DFT results

Formula	Space group	System	expt.	Functional	Remark	Result
Ga₃AuSc₂	#156	-	-	DFT-r2SCAN	-	resistivity from phonons at 300 K (in the basal plane) 28.26 μΩ cm; resistivity from phonons at 300 K (along c) 83.74 μΩ cm; electron-phonon coupling constant λ 0.161; electrons' mean free path at 300 K 13.19 nm
Ta2GeSi3	P4mm	-	TaGe0.5Si1.5 (alloy, P6222): resistivity 73 μΩ cm (298 K)	DFT-r2SCAN	-	resistivity from phonons at 300 K (in the basal plane) 9.592 μΩ cm; resistivity from phonons at 300 K (along c) 13.57 μΩ cm; electron-phonon coupling constant λ 0.299; electrons' mean free path at 300 K 13.09 nm
MgY₅	#187	-	-	DFT-PBEsol	doubtful	resistivity from phonons at 300 K (in the basal plane) 156.6 μΩ cm; resistivity from phonons at 300 K (along c) 334.7 μΩ cm; electron-phonon coupling constant λ 1.119; electrons' mean free path at 300 K 1.089 nm
Ga₃AgSr	#107	-	-	DFT-r2SCAN	-	resistivity from phonons at 300 K (in the basal plane) 14.35 μΩ cm; resistivity from phonons at 300 K (along c) 21.20 μΩ cm; electron-phonon coupling constant λ 0.505; electrons' mean free path at 300 K 8.409 nm
MoTi₃N₄	#187	using the W₃MoN₄ cell parameters	-	DFT-PBEsol	-	resistivity from phonons at 300 K (in the basal plane) 53.80 μΩ cm; resistivity from phonons at 300 K (along c) 57.50 μΩ cm; electron-phonon coupling constant λ 0.476; electrons' mean free path at 300 K 3.050 nm
ordered Mo₀.₅W₁.₅Ta	#164	-	-	DFT-r2SCAN	-	resistivity from phonons at 300 K (in the basal plane) 4.338 μΩ cm; resistivity from phonons at 300 K (along c) 4.195 μΩ cm; electron-phonon coupling constant λ 0.193; electrons' mean free path at 300 K 22.45 nm
ZnAgMgSr	#160	-	-	DFT-r2SCAN	-	resistivity from phonons at 300 K (in the basal plane) 12.16 μΩ cm; resistivity from phonons at 300 K (along c) 27.36 μΩ cm; electron-phonon coupling constant λ 0.398; electrons' mean free path at 300 K 9.328 nm
Ni₂IrMgC	#123	-	-	DFT-r2SCAN	-	resistivity from phonons at 300 K (in the basal plane) 36.38 μΩ cm; resistivity from phonons at 300 K (along c) 35.02 μΩ cm; electron-phonon coupling constant λ 0.603; electrons' mean free path at 300 K 5.367 nm
Ga2Al2N3P	P3m1	-	-	DFT-PBEsol	doubtful	resistivity from phonons at 300 K (in the basal plane) 32.93 μΩ cm; resistivity from phonons at 300 K (along c) 40.20 μΩ cm; electron-phonon coupling constant λ 0.161; electrons' mean free path at 300 K 33.71 nm
Nb₃C₂	#160	using the Zr₃C₂ cell parameters	-	DFT-PBEsol	-	resistivity from phonons at 300 K (in the basal plane) 44.24 μΩ cm; resistivity from phonons at 300 K (along c) 71.05 μΩ cm; electron-phonon coupling constant λ 0.784; electrons' mean free path at 300 K 2.914 nm
hexagonal TaB₂	-	-	resistivity 14 μΩ cm, resistivity 37 μΩ cm (hexagonal)	DFT-PBEsol	-	resistivity from phonons at 300 K (in the basal plane) 9.595 μΩ cm; resistivity from phonons at 300 K (along c) 9.375 μΩ cm; electron-phonon coupling constant λ 0.854; electrons' mean free path at 300 K 6.641 nm
Ta3ZrN4	P-6m2	-	-	DFT-PBEsol	-	resistivity from phonons at 300 K (in the basal plane) 17.47 μΩ cm; resistivity from phonons at 300 K (along c) 116.8 μΩ cm; electron-phonon coupling constant λ 0.252; electrons' mean free path at 300 K 13.98 nm
NbZrCSi	#164	using the ZrNbCGe cell parameters	-	DFT-r2SCAN	-	resistivity from phonons at 300 K (in the basal plane) 32.67 μΩ cm; resistivity from phonons at 300 K (along c) 44.23 μΩ cm; electron-phonon coupling constant λ 0.490; electrons' mean free path at 300 K 5.141 nm
HfTiNS	P63mc	-	-	DFT-r2SCAN	-	resistivity from phonons at 300 K (in the basal plane) 22.92 μΩ cm; resistivity from phonons at 300 K (along c) 44.27 μΩ cm; electron-phonon coupling constant λ 0.526; electrons' mean free path at 300 K 4.753 nm
ZrVAg	P4/nmm	-	-	DFT-r2SCAN	-	resistivity from phonons at 300 K (in the basal plane) 40.08 μΩ cm; resistivity from phonons at 300 K (along c) 74.14 μΩ cm; electron-phonon coupling constant λ 0.745; electrons' mean free path at 300 K 3.636 nm
ordered PdGe₀.₂Si₀.₈	#123	using the Ru₅GeSi₄ cell parameters	-	DFT-r2SCAN	-	resistivity from phonons at 300 K (in the basal plane) 11.37 μΩ cm; resistivity from phonons at 300 K (along c) 16.02 μΩ cm; electron-phonon coupling constant λ 0.470; electrons' mean free path at 300 K 8.585 nm
InSc₄N₂S	#187	-	-	DFT-PBEsol	doubtful	resistivity from phonons at 300 K (in the basal plane) 16.27 μΩ cm
Mo₂WNb	#123	-	-	DFT-r2SCAN	-	resistivity from phonons at 300 K (in the basal plane) 4.126 μΩ cm; resistivity from phonons at 300 K (along c) 4.253 μΩ cm; electron-phonon coupling constant λ 0.239; electrons' mean free path at 300 K 20.50 nm
LiRh₂Si₂	#127	using the Rh₂PdSi₂ cell parameters	-	DFT-PBEsol	doubtful	resistivity from phonons at 300 K (in the basal plane) 26.48 μΩ cm; resistivity from phonons at 300 K (along c) 25.85 μΩ cm; electron-phonon coupling constant λ 0.336
Zn₂Ti₃Si	#123	using the Ti₃Zn₂Ga cell parameters	-	DFT-PBEsol	-	resistivity from phonons at 300 K (in the basal plane) 25.12 μΩ cm; resistivity from phonons at 300 K (along c) 79.38 μΩ cm; electron-phonon coupling constant λ 0.489; electrons' mean free path at 300 K 3.544 nm
bcc W	-	+0.5% uniaxial deformation along [111]	unstrained W (Im-3m): electron–phonon coupling constant 0.28 (empirical, from tunnelling, Tc and specific heat); unstrained W (bcc, Im-3m): resistivity 5.65 μΩ cm (293 K); unstrained W (body-centered cubic, Im-3m): resistivity 5.5 μΩ cm	DFT-r2SCAN	-	resistivity from phonons at 300 K (in the basal plane) 5.024 μΩ cm; resistivity from phonons at 300 K (along c) 5.072 μΩ cm; electron-phonon coupling constant λ 0.255; electrons' mean free path at 300 K 19.41 nm
Al₂CuPt₂	#156	-	-	DFT-r2SCAN	-	resistivity from phonons at 300 K (in the basal plane) 11.59 μΩ cm; resistivity from phonons at 300 K (along c) 30.04 μΩ cm; electron-phonon coupling constant λ 0.540; electrons' mean free path at 300 K 7.412 nm
IrHf₃Zr₂	#166	using the Zr₂Ti₃Ir cell parameters	-	DFT-PBEsol	-	resistivity from phonons at 300 K (in the basal plane) 41.45 μΩ cm; resistivity from phonons at 300 K (along c) 25.46 μΩ cm; electron-phonon coupling constant λ 0.435; electrons' mean free path at 300 K 4.700 nm
V3InC2	P63/mmc	-	-	DFT-r2SCAN	-	resistivity from phonons at 300 K (in the basal plane) 22.74 μΩ cm; resistivity from phonons at 300 K (along c) 84.45 μΩ cm; electron-phonon coupling constant λ 0.345; electrons' mean free path at 300 K 4.774 nm
ordered ZrTa₀.₅Nb₀.₅Ge	#115	-	-	DFT-r2SCAN	-	resistivity from phonons at 300 K (in the basal plane) 13.92 μΩ cm; resistivity from phonons at 300 K (along c) 39.79 μΩ cm; electron-phonon coupling constant λ 0.238; electrons' mean free path at 300 K 11.57 nm
Mo₃V₃Si₂	#155	-	-	DFT-r2SCAN	-	resistivity from phonons at 300 K (in the basal plane) 41.12 μΩ cm; resistivity from phonons at 300 K (along c) 38.02 μΩ cm; electron-phonon coupling constant λ 0.345; electrons' mean free path at 300 K 4.987 nm
CaNiCuSi2	I-4m2	-	-	DFT-r2SCAN	-	resistivity from phonons at 300 K (in the basal plane) 14.27 μΩ cm; resistivity from phonons at 300 K (along c) 10.85 μΩ cm; electron-phonon coupling constant λ 0.350; electrons' mean free path at 300 K 8.568 nm
AlTi₂Sb₃	#115	-	-	DFT-r2SCAN	-	resistivity from phonons at 300 K (in the basal plane) 26.67 μΩ cm; resistivity from phonons at 300 K (along c) 153.8 μΩ cm; electron-phonon coupling constant λ 0.361; electrons' mean free path at 300 K 6.424 nm
SnV	#139	-	-	DFT-PBEsol	-	resistivity from phonons at 300 K (in the basal plane) 30.19 μΩ cm; resistivity from phonons at 300 K (along c) 223.0 μΩ cm; electron-phonon coupling constant λ 0.455; electrons' mean free path at 300 K 3.522 nm
La3Sb2S	P-3m1	-	-	DFT-r2SCAN	-	resistivity from phonons at 300 K (in the basal plane) 41.60 μΩ cm; resistivity from phonons at 300 K (along c) 66.74 μΩ cm; electron-phonon coupling constant λ 0.291; electrons' mean free path at 300 K 7.013 nm
Mo₃Ti	#123	-	-	DFT-PBEsol	-	resistivity from phonons at 300 K (in the basal plane) 6.931 μΩ cm; resistivity from phonons at 300 K (along c) 6.673 μΩ cm; electron-phonon coupling constant λ 0.372; electrons' mean free path at 300 K 10.14 nm
BaSr2Cu	P4mm	-	-	DFT-r2SCAN	-	resistivity from phonons at 300 K (in the basal plane) 42.50 μΩ cm; resistivity from phonons at 300 K (along c) 38.38 μΩ cm; electron-phonon coupling constant λ 0.328; electrons' mean free path at 300 K 7.184 nm